First-principles data

Formula & Symmetry & Functional & Remark & Result \\
\hline
TiGeF6 & R3, #146 & r2SCAN+rVV10 & - & energy gain upon hole self-trapping 1.82 eV; hole polaron level depth (ε_pol − E_VBM) 3.29 eV \\
BiMgZnVO6 & Ama2 & r²SCAN & - & energy gain upon hole self-trapping 0.40 eV; hole polaron level depth (ε_pol − E_VBM) 0.88 eV \\
delafossite CuAlO2 & R-3m & r2SCAN+rVV10 & no self-trapped carrier was found & energy gain upon hole self-trapping 0.00 eV \\
h-MgO & P63/mmc & r²SCAN & - & energy gain upon hole self-trapping 0.36 eV; hole polaron level depth (ε_pol − E_VBM) 1.39 eV \\
N-phase sodium niobium oxide & - & r²SCAN & - & energy gain upon hole self-trapping 0.58 eV; hole polaron level depth (ε_pol − E_VBM) 1.72 eV \\
33R-carborundum & R3m, #160 & r²SCAN & no self-trapped carrier was found & energy gain upon hole self-trapping 0.00 eV \\
chopinite Mg3(PO4)2 & P21/c & r²SCAN & - & energy gain upon hole self-trapping 0.94 eV; hole polaron level depth (ε_pol − E_VBM) 2.41 eV; STH level depth on oxygen 2.41 eV \\